DFT results

the reaction Ir(C2H5)(CO)3* → Ir(C2H4)(CO)3* + H* on Ir(111) by RPBE//rev-vdW-DF2 (remark: this method puts whole depositions too far uphill; a ligand is bound by another atom than usual) → reaction energy with each species adsorbed separately -0.23 eV
the reaction SiI* → I* + Si* on Si-terminated IrSi(011) (axes b < a < c) by RPBE//rev-vdW-DF2 (remark: not checked against measurements; an adsorbate has partly split) → reaction energy with each species adsorbed separately -0.33 eV
wurtzite-structure (B4) CoO(0001) with 5.7 bridging OH per nm², standing in for the native oxide of cobalt, reaction MoO2Cl2 → MoO2Cl* + Cl* at a full inhibitor layer of acetic acid (bound by AcOH + OH* → C2H3O2* + H2O; 5.7 per nm²), surface cell area 1.40 nm² by optB88-vdW//r2SCAN+rVV10 (remark: not checked against measurements; other bonds change too; this method nearly closes the oxide's gap) → E(adsorbed products) − E(separated reactants) 0.43 eV
amorphous SiBCN with 8 at.% H (Si$_{28}$B$_{24}$N$_{54}$C$_8$H$_{10}$ model), reaction Si-N + H2O → Si-OH + H-N of one molecule with one Si-N bond, for cleavage of one typical 1.72 Å bond between the attacked Si center with 3 N and 1 C ligands and a leaving N shared by 1 B and 2 Si at 108 and 117 degrees to that bond by r2SCAN on r2SCAN+rVV10 geometries (remark: the same calculation in r2SCAN+rVV10 missed its lab check on reaction energies; the glass is a bond-switching model; other bonds change too; this glass's gap and easiest reactions may be those of defects; the attacked bond doesn't fully break) → E(product) − E(empty glass) − E(free molecule) 0.86 eV
bare Cu(111), reaction Ta(NMe2)5 → C10H29N5Ta* + H* (by C-H scission; Ta(NMe2)5 = pentakis(dimethylamido)tantalum), 0.88 nm² cell by rev-vdW-DF2//r2SCAN+rVV10 (remark: not checked against measurements) → E(adsorbed products) − E(separated reactants) -0.47 eV
bare (110) face of molybdenum, reaction Hf(NMe2)4 → C8H23HfN4* + H* (by C-H scission; Hf(NMe2)4 = tetrakis(dimethylamido)hafnium), surface cell area 1.12 nm² by r2SCAN+rVV10 (remark: not checked against measurements) → E(adsorbed products) − E(separated reactants) -4.46 eV
the reaction CH3C(CH2)NC(CH3)NC(CH2)CH3* → CH3C(CH2)NC(CH3)NCCH3* + CH2* on Ni-terminated δ-Ni2Si(100) (axes b < a < c) by rev-vdW-DF2 (remark: not checked against measurements) → reaction energy with each species adsorbed separately 1.23 eV
otherwise H-passivated 4H-SiC(0001) surface with bilayer-high steps, reaction Cl* + H* → HCl(g) (recombinative desorption) at an atom of a step's edge and a top atom bonded to it (C-Cl and Si-H), 2.62 nm² supercell by RPBE//r2SCAN+rVV10 (remark: not checked against measurements; other bonds change too; the surface rearranged as it relaxed) → ΔE$_{rxn}$ (separated products) 1.15 eV
bare (110) face of tungsten, reaction H2 → H* + H*, surface cell area 1.13 nm² by rev-vdW-DF2//r2SCAN+rVV10 (remark: not checked against measurements) → E(adsorbed products) − E(separated reactants) -1.44 eV
RuCl2(CO)3* + AlCl2* → RuCl(CO)3* + AlCl3* step on the (100) surface of RuAl with Al termination by RPBE//rev-vdW-DF2 (remark: this method puts whole depositions too far uphill) → reaction energy with each species adsorbed separately -0.88 eV
amorphous WO$_3$ surface bearing 4.1 OH groups per square nanometer, a model of the native oxide on W metal, reaction BuPO3H2 → O2P(OH)Bu* + H* (by O-H scission; BuPO3H2 = butylphosphonic acid), surface cell area 1.46 nm² by r2SCAN+rVV10 (remark: not checked against measurements; one patch of a glass that a learned potential made; the product is barely a minimum) → E(adsorbed products) − E(separated reactants) -1.24 eV
CH$_3$NH$_2$(ads) → CH$_3$NH(ads) + H(ads) on the Co(0001) surface by rev-vdW-DF2 (remark: not checked against measurements) → reaction energy with each species adsorbed separately -0.05 eV
reaction Rh(C2H4)(Cp)* → Rh(C2H4)* + (Cp)* on Rh(111) by r2SCAN+rVV10//rev-vdW-DF2 (remark: this method puts whole depositions too far uphill; the slab's lower magnetic state isn't used) → reaction energy with each species adsorbed separately -0.31 eV
surface dissociation step C$_2$H$_6$(ad) → 2 CH$_3$(ad) on Ti$_5$Si$_3$(0001), Si/Ti termination by r2SCAN+rVV10//rev-vdW-DF2 (remark: not checked against measurements; run without spin, with rev-vdW-DF2's change with spin added; the program warned about an electronic state) → reaction energy with each species adsorbed separately -1.99 eV
reaction Mo((CH3)3CN)2(CH3NCH2)(N(CH3)2)* → Mo((CH3)3CN)2(N(CH3)2)* + CH3NCH2* on Si-terminated tetragonal MoSi2(112) by RPBE//rev-vdW-DF2 (remark: this method puts whole depositions too far uphill) → reaction energy with each species adsorbed separately -1.15 eV
amorphous Zr$_2$Al$_2$O$_7$ network, reaction Al-O + HF → Al-F + H-O of one molecule with one Al-O bond, attack at Al with 5 O nearest neighbors, breaking a typical 1.78 Å bond to O, which has 2 Al and 1 Zr neighbors and bond angles of 95° and 136° with that bond by PBE0-D3(BJ) on r2SCAN+rVV10 geometries (remark: the same calculation in r2SCAN+rVV10 missed its lab check on reaction energies; a learned potential made the glass; other bonds change too; the search is unsure in glasses with a metal; the molecule falls apart with no barrier; the attacked bond doesn't fully break; includes a lasting rearrangement of the glass) → E(product) − E(empty glass) − E(free molecule) -0.33 eV
otherwise hydrogen-terminated Si(001)-2×1 surface, reaction Ga(C2H5)2* → GaH(C2H5)* + C2H4(g) (β-hydride elimination; the group's β H atom goes to the Ga atom that bore the alkyl) at the two atoms of one dimer (Si-Ga(C2H5)2 and Si-H), cell area 2.36 nm² by rev-vdW-DF2//r2SCAN+rVV10 (remark: not checked against measurements) → reaction energy to the separated products 1.35 eV
the reaction TiNCl3* → TiNCl2* + Cl* on N/Ti-terminated TiN(100) by r2SCAN+rVV10//rev-vdW-DF2 (remark: this method puts whole depositions too far uphill) → reaction energy with each species adsorbed separately 0.33 eV
reaction Ta(N(CH3)2)3(NH2)* → Ta(N(CH3)2)2(NH2)* + N(CH3)2* on N-terminated ε-TaN(10-11) by RPBE//rev-vdW-DF2 (remark: this method puts whole depositions too far uphill) → reaction energy with each species adsorbed separately -0.97 eV
the reaction SiH3SiH* → SiH3* + SiH* on Si/Ti-terminated C54-TiSi2(131) (axes a < b < c) by rev-vdW-DF2 (remark: not checked against measurements; an adsorbate has partly split) → reaction energy with each species adsorbed separately -0.61 eV
reaction Ru(C6H6)(chd)* + O* → Ru(chd)* + cyclo[CH(O)CHCHCHCHCH]* on Ru(10-15), chd: 1,3-cyclohexadiene by optB88-vdW//rev-vdW-DF2 (remark: this method puts whole depositions too far uphill) → reaction energy with each species adsorbed separately -0.67 eV
otherwise adsorbate-free AlN(11$\bar{2}$0) surface, reaction H* + H* → H2(g) (recombinative desorption) at two bonded surface atoms (Al-H and N-H), 1.07 nm² supercell by rev-vdW-DF2//r2SCAN+rVV10 (remark: not checked against measurements) → ΔE$_{rxn}$ (separated products) 0.79 eV, energy of reaction to the adsorbed products (desorption not included) 0.61 eV, desorption energy of the gaseous product 0.17 eV
Al(N(CH$_3$)$_2$)3* + ScCl$_3$* → Al(N(CH$_3$)$_2$)3Cl* + ScCl$_2$* on the Al/Sc-terminated Al$_3$Sc(111) surface by r2SCAN+rVV10//rev-vdW-DF2 (remark: this method puts whole depositions too far uphill) → reaction energy with each species adsorbed separately 0.65 eV
hydroxylated monoclinic ZrO2(-111), with 4.5 bridging OH per nm², reaction Zr(NMe2)4 → Zr(NMe2)3* + NMe2* (Zr(NMe2)4 = tetrakis(dimethylamido)zirconium) at a full inhibitor layer of (dimethylamino)trimethylsilane (bound by SiMe3(NMe2) + H* → SiC3H9* + C2H7N; 3.0 per nm²), less one molecule per cell,, 1.33 nm² cell by r2SCAN+rVV10 (remark: not checked against measurements; other bonds change too) → E(adsorbed products) − E(separated reactants) -1.58 eV
elementary step cyclo[C(CH$_2$CH$_3$)(SiI)CHCHCHCH]_ads → cyclo[C(CH$_2$CH$_3$)(Si)CHCHCHCH]_ads + I_ads at the Si-terminated CoSi$_2$(111) surface by RPBE//rev-vdW-DF2 (remark: not checked against measurements) → reaction energy with each species adsorbed separately -0.92 eV
hydrogenated amorphous carbon (a-C:H) with 36% H (modelled as C96H54), reaction C=C + H2O → C(OH)-CH of one molecule with one C=C bond, at one 1.37 Å bond picked for a low product, with the attacked C bonded to 1 H and 2 C, and the double bond's other C to 3 C at angles of 108° and 127° to the bond by r2SCAN on r2SCAN+rVV10 geometries (remark: the same calculation in r2SCAN+rVV10 missed its lab check on reaction energies; the glass is a bond-switching model) → E(product) − E(empty glass) − E(free molecule) -0.70 eV
Ti(CH$_2$)(CH$_3$)* dissociation into Ti(CH$_3$)* + CH$_2$* on the silicon-terminated (210) surface of TiSi (b < c < a setting) by rev-vdW-DF2 (remark: this method puts whole depositions too far uphill) → reaction energy with each species adsorbed separately 0.45 eV
otherwise clean Si(001)-2×1, with one P atom in the nearest like top site that isn't bonded to the site, reaction SiH2Cl* → SiH2* + Cl* (decomposition of an adsorbed fragment; the group's Cl moves to a surface Si atom that is three or more bonds from its site, and its Si atom bonds to a surface Si atom that is two bonds from its site) at the two atoms of one dimer (Si-SiH2Cl and Si-Cl), 2.36 nm² cell by r2SCAN+rVV10 (remark: not checked against measurements; a state with two lone dangling bonds may have a lower, spin-polarized form; its electronic state is in doubt) → net energy change on reaction, ΔE -0.73 eV
OH-containing amorphous SiO$_2$ (OH/Si molar ratio 1/6, cell composition Si$_{36}$O$_{75}$H$_6$), reaction Si-O + HF → Si-F + H-O of one molecule with one Si-O bond, attack on the Si of an SiO4 unit at one 1.64 Å bond chosen for a low saddle point, leaving O shared by 2 Si with a bridging angle of 120° by rev-vdW-DF2 on r2SCAN+rVV10 geometries (remark: the same calculation in r2SCAN+rVV10 missed its lab check on reaction energies; the glass is a bond-switching model; counted from a lower form of the glass) → E(product) − E(empty glass) − E(free molecule) -0.46 eV
decomposition of MoNF$_5$* to MoF$_5$* + N* on the Mo/N-terminated (001) surface of β-Mo$_2$N by r2SCAN+rVV10//rev-vdW-DF2 (remark: this method puts whole depositions too far uphill; may include the slab's own magnetism) → reaction energy with each species adsorbed separately -1.48 eV
methylated a-SiO$_2$ representing SiOCH, with surface densities of 2.8 nm⁻² for Si-CH$_3$ and 1.4 nm⁻² for OH, reaction O-H* + SiH(NMe2)3 → O-Si(NMe2)3* + H2 (SiH(NMe2)3 = tris(dimethylamino)silane), surface cell area 1.45 nm² by rev-vdW-DF2//r2SCAN+rVV10 (remark: not checked against measurements; one patch of a glass that a learned potential made; the slab may have a lower form) → E(adsorbed products) − E(separated reactants) -1.72 eV, reaction energy to the fully separated products, referenced to the separated reactants -1.63 eV, desorption energy of the gaseous by-product 0.09 eV
amorphous Al2O3 with 7.2 OH per nm², reaction [C4H9O3P]H* + Mo(NtBu)2(NMe2)2 → [C4H9O3P]Mo(NtBu)2(NMe2)* + HNMe2 (Mo(NtBu)2(NMe2)2 = bis(tert-butylimido)bis(dimethylamido)molybdenum) at a full inhibitor layer of butylphosphonic acid (bound by BuPO3H2 + OH* → PC4H10O3* + H2O; 5.4 per nm²), 1.11 nm² cell by r2SCAN+rVV10 (remark: not checked against measurements; a chelated product may be lower; one patch of a glass that a learned potential made; the reference layer relaxed to a lower form; the slab has a lower form) → E(adsorbed products) − E(separated reactants) -0.01 eV, reaction energy to the fully separated products, referenced to the separated reactants 0.31 eV